Simulation summary

Crystal & Symmetry & Functional & Formation enthalpy [eV atom⁻¹] \\
\hline
PuLiRb$_{2}$Cl$_{6}$ & Fm$\bar{3}$m, #225 & r2SCAN+U & -2.31 \\